Ca2YFe6As6 (I4/mmm) (double counting: fixed, bands: pbesol, kelvin: 600) was studied in PBEsol+DMFT at 600 K with a fixed double counting, paramagnetic, where its paramagnetic DMFT band gap equals 0.0 eV, its DMFT mass enhancement 1/Z equals 2.69, its DMFT electronic specific heat coefficient per formula unit equals 136.1 mJ/(mol K²), its maximum single-axis long-lived local moment of the paramagnetic phase from DMFT equals 1.36 μB and its largest single-axis instantaneous local moment from dynamical mean-field theory equals 2.16 μB.